optB86b-vdW run on trigonal ZrHfSe2Te2 (space group P3m1), neutral V_{Hf} (next to 6 Te), 48-atom host supercell (remark: doubtful: the cell, or its vacuum, may be too small for this result) finished: density of states within about 0.4 eV of the Fermi energy = 0.311 states/eV per atom
r²SCAN run on monoclinic NiPd4Fe3 (space group C2/m), Al_{Fe} (next to 4 Fe and 8 Pd), 1/12 substitution finished: density of states within about 0.4 eV of the Fermi energy = 0.645 states/eV per atom, spin polarization near E_F = -61.62 %, net spin magnetisation per cell = 43.69 μB, maximum site-projected spin moment = 3.491 μB